Relaxed structures from a DFT study of interstitial O near the interface of SiO2 on GaN(1-100)

They can include metastable forms and reference structures, such as a clean host or a free molecule. Learned potentials proposed many of the starting structures, and made any amorphous part.

A periodic cell (Ga80H4N80O71Si35), relaxed in HSE06:
270
Lattice="12.7344 0 0 0 10.3688 0 -0.7418 0.9081 25.2844" pbc="T T T"
N 10.898 4.724 0.412
Ga 10.911 2.75 0.591
Ga 10.937 7.957 0.65
Ga 1.393 8.067 0.637
N 1.473 10.057 0.614
Ga 1.409 2.818 0.688
N 7.716 4.631 0.708
N 1.403 4.769 0.675
N 4.584 4.862 0.674
Ga 7.74 8.04 0.69
N 10.858 9.912 0.652
Ga 4.601 2.903 0.814
Ga 4.555 8.086 0.825
N 4.629 10.038 0.833
Ga 7.737 2.717 0.936
N 7.704 10.01 0.902
Ga 12.524 0.261 1.498
Ga 9.344 5.383 1.538
Ga 12.485 5.444 1.466
N 12.515 2.209 1.571
Ga 2.968 5.501 1.609
N 9.343 7.331 1.614
N 12.544 7.394 1.595
Ga 9.352 0.234 1.719
Ga 2.994 0.305 1.697
N 9.409 2.176 1.718
N 2.987 2.254 1.684
Ga 6.182 5.448 1.671
N 2.923 7.442 1.685
N 6.168 7.391 1.688
Ga 6.157 0.289 1.836
N 6.123 2.225 1.833
N 12.504 4.8 3.342
Ga 12.511 2.838 3.409
N 2.97 4.824 3.44
N 9.349 4.789 3.407
Ga 9.35 7.987 3.449
Ga 12.526 8.023 3.422
N 12.528 9.987 3.372
Ga 9.373 2.838 3.512
Ga 2.969 2.869 3.503
N 6.159 4.815 3.501
Ga 2.943 8.042 3.506
Ga 6.165 8.017 3.521
N 9.352 9.944 3.517
N 2.969 9.999 3.5
Ga 6.155 2.867 3.606
N 6.153 9.965 3.606
Ga 1.348 5.441 4.331
Ga 10.943 5.431 4.332
Ga 7.774 0.241 4.447
Ga 10.962 0.237 4.371
Ga 1.353 0.263 4.364
N 1.357 2.218 4.37
N 4.541 2.215 4.449
N 7.781 2.199 4.441
N 10.961 2.192 4.399
Ga 7.776 5.435 4.385
Ga 4.55 5.455 4.396
N 1.352 7.391 4.398
N 4.545 7.4 4.411
N 7.77 7.378 4.407
N 10.949 7.38 4.371
Ga 4.544 0.262 4.452
Ga 1.359 2.842 6.207
Ga 10.935 2.836 6.224
N 1.357 4.797 6.178
N 4.56 4.801 6.228
N 7.766 4.79 6.219
N 10.926 4.79 6.179
Ga 1.363 8.025 6.227
Ga 4.551 8.025 6.246
Ga 7.764 8.019 6.239
Ga 10.941 8.017 6.208
N 1.365 9.981 6.201
N 10.945 9.97 6.21
Ga 4.553 2.849 6.265
Ga 7.769 2.838 6.263
N 4.548 9.975 6.265
N 7.761 9.969 6.266
N 2.948 2.199 7.13
N 12.514 2.195 7.136
Ga 2.948 5.435 7.112
Ga 6.17 5.431 7.13
Ga 9.355 5.425 7.142
Ga 12.504 5.428 7.118
N 6.156 7.381 7.134
N 9.362 7.377 7.145
Ga 2.946 10.614 7.146
Ga 9.362 10.61 7.15
Ga 12.523 10.611 7.139
N 6.164 2.2 7.151
N 9.356 2.197 7.175
N 2.951 7.386 7.156
N 12.518 7.38 7.154
Ga 6.153 10.613 7.151
N 2.95 4.791 8.942
Ga -0.236 2.831 8.961
Ga 2.956 2.834 8.951
Ga 6.167 2.838 8.979
Ga 9.339 2.833 9.014
N -0.248 4.784 8.953
N 6.178 4.789 8.964
N 9.346 4.783 8.982
Ga -0.214 8.016 8.99
Ga 2.952 8.021 8.998
Ga 6.157 8.017 8.963
Ga 9.364 8.016 8.976
N -0.213 9.965 8.968
N 2.953 9.966 8.971
N 6.148 9.967 8.971
N 9.35 9.972 8.98
N 1.361 2.169 9.831
N 4.562 2.18 9.845
Ga 1.345 5.436 9.847
Ga 4.564 5.43 9.83
N 7.76 7.359 9.85
N 7.736 2.209 9.946
N 10.93 2.197 9.932
Ga 7.766 5.404 9.922
Ga 10.917 5.409 9.937
N 1.362 7.385 9.95
N 4.561 7.382 9.893
N 10.947 7.364 9.93
Ga 1.374 10.582 9.91
Ga 4.547 10.593 9.886
Ga 7.737 10.621 9.869
Ga 10.944 10.606 9.898
Ga 1.353 2.837 11.614
Ga 4.556 2.824 11.649
N 1.314 4.787 11.643
N 4.577 4.774 11.626
Ga 7.774 8.027 11.639
Ga 4.605 8.039 11.724
N 1.385 9.943 11.738
N 10.951 9.946 11.708
N 4.534 9.97 11.711
N 7.723 9.974 11.668
Ga 7.708 2.835 11.808
Ga 10.936 2.844 11.771
N 7.78 4.778 11.782
N 10.888 4.792 11.792
Ga 1.344 8.011 11.818
Ga 10.956 7.996 11.757
N 2.94 2.249 12.513
Ga 2.954 5.344 12.513
N -0.176 2.135 12.618
N 9.332 2.142 12.631
Ga 6.134 5.378 12.627
N 3.009 7.296 12.618
N 6.229 7.339 12.599
N 9.326 7.409 12.633
Ga 9.331 10.576 12.581
N 6.089 2.142 12.729
Ga -0.217 5.367 12.711
Ga -0.204 10.533 12.688
Ga 6.133 10.549 12.658
Ga 2.959 10.608 12.734
Ga 9.329 5.427 12.82
N -0.223 7.321 12.866
H 9.361 2.413 13.614
O 2.88 7.787 13.964
Si 2.885 2.937 14.14
O 2.864 4.532 14.103
Si 0.029 2.778 14.24
O -0.223 4.353 14.22
O 6.013 4.423 14.164
Si 6.402 7.98 14.241
Si 9.265 8.171 14.237
O 6.11 9.544 14.179
O 9.225 9.764 14.178
H 2.964 10.356 14.238
Si 5.755 2.861 14.331
O -0.212 9.604 14.259
Si 12.209 8.057 14.5
O 9.363 5.002 14.605
O 1.511 2.372 14.779
O 4.255 2.44 14.813
O 7.865 7.617 14.858
O 10.656 7.713 14.899
O 5.306 7.079 15.009
O 11.678 1.937 15.085
Si 3.791 7.513 15.309
O 6.632 2.168 15.462
O 0.218 7.401 15.78
O 3.9 8.948 16.04
Si 9.301 4.697 16.185
O 3.108 6.393 16.218
Si 11.362 2.311 16.619
O 10.351 3.537 16.59
O 7.858 4.115 16.617
Si 7.242 2.659 16.869
O 8.266 1.458 17.118
O 0.003 2.762 17.324
O 9.583 5.88 17.251
O 10.781 1.037 17.426
Si 0.134 7.589 17.402
O 0.484 9.15 17.643
Si 3.956 9.223 17.625
Si 2.841 6.452 17.811
O 2.84 10.358 17.905
O 1.251 6.6 18.044
O 6.281 2.782 18.146
Si 9.362 1.09 18.204
O 11.48 7.296 18.154
O 3.615 7.786 18.314
O 5.355 9.673 18.286
O 3.459 5.154 18.519
Si 10.109 6.568 18.608
Si 1.429 10.005 18.62
Si 0.398 2.518 18.868
O 8.988 10.075 18.871
O 0.708 0.965 19.125
O 8.949 7.565 19.12
O 1.663 3.411 19.18
O 9.417 2.272 19.309
O 4.165 2.768 19.524
Si 3.095 3.958 19.548
Si 5.75 2.519 19.64
O 11.935 2.992 19.82
O 10.408 5.644 19.93
Si 8.588 8.918 19.902
O 1.8 9.065 19.852
Si 5.673 9.839 19.882
O 6.032 1.019 20.143
O 7 8.98 20.254
Si 10.562 2.437 20.443
O 4.343 9.448 20.741
O 6.431 3.473 20.757
O 10.861 0.958 20.989
O 3.072 4.536 21.047
O 3.169 7.136 20.979
Si 2.899 8.715 20.964
O 8.129 5.429 21.164
O 9.499 9.084 21.238
Si 9.725 5.135 21.317
O 5.399 5.814 21.273
O 10.013 3.545 21.474
Si 6.672 4.844 21.562
Si 3.808 5.831 21.629
O 12.092 9.023 21.792
Si 10.749 9.944 21.816
O 2.087 9.101 22.288
O 10.326 5.796 22.703
Si 0.584 9.291 22.848
O 0.332 10.883 23.143
O 6.71 4.718 23.182
O 3.452 5.793 23.21
O 10.549 10.444 23.331
O 8.224 11.062 23.831
O 2.64 0.932 23.856
O 5.436 11.1 23.893
O 8.267 6.644 23.969
Si 9.873 6.492 24.104
O 5.626 6.845 24.153
O 0.501 8.432 24.204
Si 9.755 1.056 24.294
Si 1.108 1.313 24.277
Si 6.9 5.888 24.27
O 10.1 2.618 24.367
O 0.788 2.872 24.373
Si 4.042 6.649 24.424
O 10.439 7.946 24.373
Si 6.871 1.192 24.544
Si 4.043 1.332 24.51
H 7.028 8.765 24.458
O 4.095 2.924 24.558
O 3.48 8.125 24.554
O 6.967 2.763 24.657
H 0.697 6.019 24.997

A periodic cell (Ga80H4N80O71Si35, charge +1, net moment 1 μB), relaxed in HSE06:
270
Lattice="12.7344 0 0 0 10.3688 0 -0.7418 0.9081 25.2844" pbc="T T T"
N 10.898 4.73 0.414
Ga 10.91 2.756 0.589
Ga 10.936 7.964 0.649
Ga 1.391 8.072 0.638
N 1.472 10.061 0.612
Ga 1.409 2.822 0.685
N 7.716 4.637 0.71
N 1.402 4.774 0.676
N 4.583 4.867 0.674
Ga 7.739 8.045 0.688
N 10.857 9.918 0.651
Ga 4.6 2.907 0.811
Ga 4.555 8.093 0.824
N 4.628 10.043 0.832
Ga 7.736 2.721 0.933
N 7.703 10.014 0.9
Ga 12.524 0.266 1.493
Ga 9.343 5.389 1.537
Ga 12.484 5.449 1.464
N 12.515 2.214 1.57
Ga 2.967 5.505 1.607
N 9.343 7.336 1.614
N 12.543 7.399 1.596
Ga 9.351 0.238 1.715
Ga 2.994 0.31 1.693
N 9.408 2.181 1.718
N 2.986 2.258 1.684
Ga 6.182 5.453 1.67
N 2.923 7.446 1.685
N 6.168 7.396 1.688
Ga 6.156 0.293 1.832
N 6.122 2.23 1.833
N 12.503 4.804 3.344
Ga 12.51 2.843 3.406
N 2.97 4.828 3.442
N 9.348 4.793 3.41
Ga 9.349 7.991 3.445
Ga 12.525 8.027 3.419
N 12.527 9.991 3.371
Ga 9.373 2.842 3.509
Ga 2.968 2.874 3.499
N 6.158 4.819 3.503
Ga 2.942 8.047 3.502
Ga 6.165 8.021 3.517
N 9.351 9.948 3.515
N 2.969 10.003 3.5
Ga 6.155 2.871 3.603
N 6.153 9.969 3.606
Ga 1.347 5.445 4.327
Ga 10.942 5.435 4.329
Ga 7.775 0.246 4.44
Ga 10.96 0.241 4.364
Ga 1.352 0.268 4.356
Ga 4.544 0.266 4.445
N 1.356 2.222 4.371
N 7.78 2.203 4.442
N 10.961 2.197 4.401
Ga 7.775 5.439 4.382
Ga 4.55 5.459 4.392
N 1.352 7.395 4.399
N 4.545 7.404 4.412
N 7.769 7.382 4.408
N 10.949 7.384 4.373
N 4.54 2.219 4.451
Ga 1.358 2.847 6.201
Ga 10.934 2.841 6.219
N 1.356 4.802 6.182
N 4.559 4.806 6.231
N 7.764 4.795 6.224
N 10.926 4.795 6.184
Ga 1.362 8.03 6.221
Ga 4.551 8.03 6.24
Ga 7.764 8.023 6.233
Ga 10.939 8.021 6.202
N 1.363 9.986 6.201
N 10.942 9.974 6.208
Ga 7.769 2.843 6.259
Ga 4.553 2.854 6.259
N 4.548 9.98 6.264
N 7.762 9.973 6.265
N 2.948 2.205 7.132
N 12.514 2.201 7.14
Ga 2.947 5.441 7.106
Ga 6.168 5.435 7.127
Ga 9.354 5.429 7.14
Ga 12.504 5.432 7.115
N 6.155 7.385 7.137
N 9.361 7.382 7.148
Ga 2.946 10.621 7.131
Ga 6.156 10.619 7.138
Ga 9.361 10.615 7.144
Ga 12.518 10.618 7.125
N 6.162 2.206 7.155
N 9.355 2.201 7.179
N 2.95 7.392 7.16
N 12.518 7.383 7.156
Ga 2.955 2.845 8.944
N 2.949 4.8 8.946
Ga -0.24 2.84 8.956
Ga 6.169 2.846 8.975
Ga 9.338 2.838 9.01
N -0.247 4.792 8.962
N 6.175 4.796 8.973
N 9.345 4.788 8.988
Ga -0.219 8.021 8.98
Ga 2.953 8.03 8.989
Ga 6.162 8.022 8.954
Ga 9.363 8.021 8.97
N -0.221 9.97 8.961
N 2.954 9.975 8.969
N 6.152 9.972 8.966
N 9.349 9.977 8.983
N 1.362 2.184 9.838
Ga 1.347 5.437 9.845
Ga 4.561 5.433 9.828
N 4.56 2.193 9.854
N 10.93 2.203 9.937
Ga 7.766 5.409 9.922
Ga 10.916 5.415 9.937
N 4.559 7.387 9.899
N 7.759 7.364 9.856
N 10.947 7.37 9.933
Ga 1.364 10.599 9.872
Ga 4.555 10.61 9.854
Ga 7.738 10.627 9.865
Ga 10.941 10.613 9.892
N 7.735 2.214 9.951
N 1.365 7.388 9.953
Ga 1.346 2.847 11.617
N 4.562 4.793 11.642
Ga 7.783 8.031 11.638
Ga 4.562 2.834 11.652
N 1.326 4.803 11.66
Ga 4.64 8.049 11.702
N 1.357 9.95 11.71
N 4.557 9.977 11.693
N 7.723 9.977 11.673
N 10.947 9.951 11.711
Ga 7.713 2.841 11.805
Ga 10.931 2.852 11.768
N 7.778 4.784 11.791
N 10.889 4.799 11.8
Ga 1.298 8.019 11.788
Ga 10.947 8.002 11.752
N 2.939 2.231 12.533
Ga 2.952 5.344 12.543
N -0.176 2.145 12.624
N 9.332 2.15 12.635
Ga 6.138 5.371 12.634
N 3.005 7.346 12.647
N 6.23 7.337 12.612
N 9.329 7.417 12.643
Ga 2.955 10.626 12.626
Ga 9.33 10.589 12.578
N 6.087 2.151 12.734
Ga -0.225 5.365 12.72
Ga -0.22 10.55 12.684
Ga 6.148 10.563 12.656
Ga 9.329 5.431 12.829
N -0.224 7.323 12.87
H 9.359 2.419 13.619
H 2.878 8.931 13.941
O 2.947 7.894 14.02
O 2.869 4.519 14.127
Si 2.883 2.923 14.165
O -0.194 4.353 14.232
O 5.968 4.424 14.174
Si 6.426 7.992 14.238
Si 9.278 8.191 14.24
O 6.067 9.541 14.174
O -0.143 9.603 14.249
O 9.227 9.782 14.178
Si 0.027 2.773 14.252
Si 5.75 2.855 14.341
Si 12.219 8.068 14.502
O 9.365 5.019 14.612
O 1.512 2.34 14.785
O 4.25 2.398 14.818
O 7.878 7.642 14.867
O 10.67 7.746 14.907
O 5.357 7.067 15.044
O 11.677 1.933 15.09
O 6.63 2.166 15.468
Si 3.897 7.5 15.457
O 0.24 7.411 15.774
O 3.929 8.98 16.058
Si 9.3 4.699 16.192
O 3.11 6.378 16.23
Si 11.358 2.309 16.629
O 10.352 3.538 16.583
O 7.853 4.116 16.608
Si 7.247 2.658 16.876
O 8.277 1.462 17.109
O 0.004 2.759 17.327
O 9.577 5.882 17.255
O 10.781 1.034 17.432
Si 0.126 7.598 17.403
O 0.481 9.156 17.64
Si 3.954 9.26 17.666
Si 2.829 6.447 17.845
O 2.82 10.376 17.896
O 1.244 6.606 18.044
O 11.472 7.3 18.14
Si 9.36 1.093 18.211
O 6.286 2.774 18.152
O 3.626 7.79 18.287
O 5.352 9.698 18.31
O 3.457 5.153 18.53
Si 10.102 6.572 18.613
Si 1.414 10.013 18.631
Si 0.392 2.524 18.877
O 8.971 10.084 18.877
O 0.695 0.967 19.139
O 8.945 7.576 19.116
O 1.668 3.406 19.176
O 9.416 2.285 19.304
O 4.173 2.768 19.527
Si 3.097 3.949 19.564
Si 5.76 2.525 19.652
O 11.93 3.005 19.822
O 1.817 9.059 19.84
O 10.411 5.655 19.933
Si 8.586 8.922 19.91
Si 5.68 9.85 19.914
O 6.041 1.028 20.167
O 6.998 8.977 20.266
Si 10.557 2.447 20.447
O 6.441 3.487 20.756
O 4.339 9.453 20.75
O 10.854 0.964 20.982
O 3.171 7.135 20.961
Si 2.898 8.714 20.975
O 3.071 4.537 21.055
O 8.13 5.446 21.163
O 9.5 9.087 21.239
Si 9.725 5.146 21.323
O 5.397 5.819 21.27
O 10.007 3.555 21.474
Si 6.677 4.857 21.566
Si 3.809 5.835 21.633
O 12.091 9.031 21.787
Si 10.748 9.953 21.816
O 2.078 9.099 22.287
O 10.329 5.805 22.705
Si 0.576 9.295 22.851
O 0.331 10.887 23.141
O 6.712 4.726 23.182
O 3.447 5.808 23.209
O 10.55 10.454 23.329
O 8.224 11.067 23.828
O 2.64 0.934 23.853
O 5.435 11.105 23.89
O 8.268 6.651 23.97
Si 9.874 6.5 24.106
O 5.624 6.849 24.152
O 0.496 8.435 24.205
Si 9.753 1.064 24.294
Si 1.108 1.318 24.275
Si 6.901 5.895 24.272
O 10.099 2.624 24.366
O 0.788 2.876 24.372
Si 4.042 6.657 24.427
O 10.439 7.954 24.373
Si 6.871 1.197 24.542
Si 4.042 1.336 24.507
H 7.027 8.768 24.457
O 4.093 2.928 24.555
O 3.479 8.133 24.553
O 6.966 2.768 24.655
H 0.696 6.024 24.998

A periodic cell (Ga80H4N80O70Si35), relaxed in r2SCAN:
269
Lattice="12.7344 0 0 0 10.3688 0 -0.7418 0.9081 25.2844" pbc="T T T"
N 10.895 4.731 0.416
Ga 10.902 2.757 0.595
Ga 1.385 8.067 0.63
N 10.849 9.917 0.648
N 1.462 10.059 0.613
Ga 1.4 2.819 0.699
N 7.715 4.63 0.704
N 1.393 4.77 0.676
N 4.574 4.853 0.65
Ga 7.732 8.037 0.688
Ga 10.929 7.964 0.657
Ga 4.592 2.899 0.815
Ga 4.545 8.075 0.804
N 4.621 10.03 0.83
Ga 7.728 2.717 0.942
N 7.696 10.006 0.901
Ga 12.515 0.26 1.502
Ga 9.337 5.384 1.546
Ga 12.477 5.446 1.474
N 12.505 2.209 1.577
Ga 2.964 5.498 1.602
N 9.335 7.331 1.62
N 12.539 7.396 1.598
Ga 9.343 0.232 1.723
Ga 2.986 0.298 1.7
N 2.979 2.248 1.689
N 9.401 2.175 1.724
Ga 6.171 5.442 1.662
N 2.917 7.439 1.679
N 6.157 7.385 1.682
Ga 6.147 0.281 1.839
N 6.113 2.219 1.837
N 12.492 4.798 3.349
Ga 12.498 2.836 3.418
N 2.959 4.82 3.438
N 9.336 4.786 3.415
Ga 12.516 8.021 3.429
N 12.515 9.984 3.377
Ga 9.361 2.834 3.519
Ga 2.958 2.865 3.508
N 6.144 4.81 3.497
Ga 2.932 8.036 3.506
Ga 6.149 8.01 3.52
Ga 9.336 7.984 3.458
N 9.339 9.94 3.523
N 2.957 9.992 3.505
Ga 6.142 2.862 3.611
N 6.139 9.958 3.611
Ga 1.338 5.437 4.337
Ga 10.93 5.428 4.342
Ga 10.948 0.233 4.38
Ga 1.34 0.258 4.371
N 1.345 2.213 4.378
N 7.767 2.194 4.449
N 10.948 2.188 4.409
Ga 4.537 5.449 4.4
Ga 7.759 5.43 4.39
N 1.343 7.387 4.406
N 4.532 7.394 4.418
N 7.753 7.374 4.415
N 10.938 7.377 4.38
Ga 7.759 0.236 4.454
Ga 4.531 0.255 4.459
N 4.528 2.208 4.458
Ga 1.344 2.836 6.216
Ga 10.919 2.83 6.235
N 1.343 4.791 6.186
N 4.543 4.794 6.235
N 7.745 4.784 6.227
N 10.911 4.785 6.19
Ga 1.349 8.019 6.239
Ga 10.924 8.011 6.221
N 1.348 9.974 6.21
N 10.927 9.964 6.22
Ga 4.538 2.842 6.274
Ga 7.751 2.832 6.272
Ga 4.533 8.018 6.258
Ga 7.741 8.012 6.252
N 4.53 9.968 6.273
N 7.741 9.962 6.275
N 2.933 2.192 7.141
N 12.499 2.188 7.148
Ga 2.932 5.428 7.126
Ga 6.149 5.424 7.145
Ga 12.49 5.423 7.131
N 6.146 2.192 7.165
N 9.338 2.189 7.186
Ga 9.335 5.419 7.152
N 2.935 7.379 7.175
N 6.134 7.373 7.156
N 9.341 7.371 7.156
N 12.503 7.373 7.169
Ga 2.929 10.607 7.157
Ga 6.133 10.605 7.164
Ga 9.342 10.603 7.16
Ga 12.505 10.605 7.15
Ga -0.253 2.824 8.974
Ga 2.939 2.826 8.963
Ga 6.146 2.829 8.995
Ga 9.317 2.825 9.026
N -0.262 4.778 8.968
N 2.931 4.783 8.957
N 6.154 4.781 8.982
N 9.323 4.775 8.992
Ga -0.232 8.009 9.009
Ga 2.931 8.011 9.023
Ga 6.125 8.006 8.992
Ga 9.335 8.008 8.989
N -0.236 9.958 8.98
N 2.933 9.956 8.983
N 6.123 9.955 8.985
N 9.323 9.963 8.991
N 1.345 2.16 9.844
N 4.542 2.166 9.861
N 10.909 2.189 9.943
Ga 1.329 5.429 9.871
Ga 4.541 5.421 9.858
Ga 7.744 5.394 9.939
Ga 10.898 5.401 9.944
N 7.732 7.348 9.872
N 4.529 7.374 9.944
N 10.92 7.356 9.938
Ga 1.353 10.573 9.921
Ga 4.525 10.58 9.906
Ga 7.711 10.61 9.887
Ga 10.918 10.599 9.907
N 7.716 2.198 9.962
N 1.343 7.377 9.98
Ga 1.341 2.825 11.627
Ga 4.538 2.804 11.666
N 1.3 4.775 11.671
N 4.553 4.754 11.652
Ga 7.735 8.014 11.665
N 1.359 9.938 11.748
N 10.917 9.939 11.719
N 4.508 9.96 11.734
N 7.692 9.96 11.688
Ga 7.688 2.821 11.825
Ga 10.914 2.837 11.78
N 7.759 4.763 11.799
N 10.871 4.783 11.797
Ga 4.566 8.029 11.791
Ga 10.919 7.99 11.763
Ga 1.321 8.005 11.856
N 2.924 2.238 12.545
N -0.193 2.131 12.621
Ga 2.935 5.33 12.552
Ga 6.112 5.361 12.648
N 6.194 7.315 12.636
Ga 9.301 10.565 12.602
N 6.069 2.121 12.747
N 9.314 2.132 12.652
Ga -0.242 5.363 12.725
N 2.966 7.272 12.703
N 9.293 7.401 12.652
Ga -0.234 10.534 12.687
Ga 6.109 10.525 12.691
Ga 9.314 5.421 12.824
Ga 2.931 10.594 12.754
N -0.265 7.317 12.868
H 9.345 2.407 13.636
O 2.731 7.566 14.128
Si 0.012 2.769 14.244
Si 2.876 2.928 14.174
O -0.227 4.349 14.238
O 6.001 4.408 14.189
O 2.872 4.535 14.168
O 6.064 9.509 14.209
O 9.165 9.753 14.2
H 2.921 10.253 14.236
Si 5.747 2.841 14.348
Si 6.34 7.936 14.291
Si 9.217 8.156 14.263
O -0.254 9.614 14.262
Si 12.168 8.063 14.49
O 9.43 5.01 14.604
O 1.494 2.359 14.794
O 4.247 2.417 14.845
O 7.821 7.584 14.891
O 10.621 7.72 14.923
O 11.65 1.924 15.076
O 5.241 7.013 15.051
O 6.654 2.154 15.462
Si 3.723 7.417 15.467
O 0.215 7.397 15.734
O 3.929 8.956 16.016
Si 9.359 4.713 16.187
Si 11.387 2.304 16.622
O 10.391 3.545 16.621
O 7.899 4.139 16.578
Si 7.306 2.674 16.841
O 8.353 1.488 17.072
O 9.648 5.902 17.249
O 0.052 2.755 17.276
Si 0.21 7.602 17.352
O 10.839 1.032 17.459
Si 3.002 6.525 17.561
O 0.544 9.172 17.587
Si 4.03 9.26 17.596
O 1.404 6.618 17.851
O 2.904 10.384 17.895
O 6.374 2.799 18.134
Si 9.402 1.114 18.206
O 3.559 5.147 18.218
O 11.595 7.273 18.168
O 5.426 9.739 18.248
O 3.734 7.801 18.292
Si 10.191 6.585 18.607
Si 1.481 10.025 18.584
Si 0.467 2.548 18.822
O 8.982 10.114 18.875
O 0.783 0.996 19.103
O 1.726 3.476 19.064
O 9.032 7.598 19.104
O 9.461 2.311 19.301
O 4.22 2.812 19.419
Si 3.179 4.035 19.356
Si 5.799 2.551 19.611
O 12.002 3.012 19.786
O 1.826 9.058 19.808
O 10.475 5.662 19.934
Si 8.614 8.934 19.894
Si 5.716 9.883 19.855
O 6.09 1.058 20.137
O 7.02 8.982 20.236
Si 10.629 2.459 20.422
O 6.452 3.512 20.737
O 4.36 9.535 20.695
O 3.163 4.658 20.839
Si 2.93 8.779 20.939
O 10.912 0.969 20.959
O 3.249 7.218 20.988
O 8.19 5.44 21.155
O 9.512 9.106 21.238
Si 9.787 5.147 21.318
O 5.482 5.885 21.25
O 10.094 3.559 21.472
Si 6.723 4.875 21.547
Si 3.882 5.885 21.566
O -0.627 9.031 21.782
Si 10.77 9.965 21.803
O 2.102 9.168 22.257
O 10.365 5.814 22.712
Si 0.6 9.314 22.834
O 3.496 5.764 23.146
O 0.322 10.903 23.137
O 6.739 4.72 23.166
O 10.554 10.469 23.316
O 8.219 11.065 23.824
O 2.631 0.936 23.857
O 5.43 11.097 23.887
O 8.276 6.653 23.961
Si 9.883 6.506 24.106
O 5.629 6.84 24.144
O 0.524 8.444 24.188
Si 9.75 1.066 24.288
Si 1.097 1.324 24.279
Si 6.909 5.888 24.263
O 10.089 2.633 24.364
O 0.781 2.886 24.376
Si 4.04 6.628 24.387
O 10.446 7.966 24.373
Si 6.865 1.194 24.542
Si 4.037 1.331 24.508
O 3.467 8.105 24.528
H 7.03 8.76 24.463
O 4.092 2.926 24.554
O 6.957 2.768 24.658
H 0.683 6.017 24.995
